First-principles data

r2SCAN with half a core hole gives an O atom (neighbours Ga at 1.82 Å (which has 4 O), Zn at 1.92 Å (4 O), In at 2.05 Å (5 O)) in reduced-density amorphous InGaZnO4 (ρ = 4.75 g cm⁻³) (defect-free, melt-quenched sample 3, broadened by 1 eV, energy scale aligned to the experimental peak of ZnO) (remark: such values missed their lab check; a learned potential made the glass) an E_onset (O K-edge, σ = 0.25 Mb) of 532.05 eV, a centre of gravity of the oxygen K-edge X-ray absorption spectrum over 528–548 eV of 539.24 eV, a location of the 1st of 3 maxima in the O K-edge absorption cross-section of 536.8 eV, an absorption peak position E_peak at the O K edge (peak 2 of 3) of 543.2 eV and an O K-edge absorption peak energy (3rd of 3 peaks) of 545.0 eV.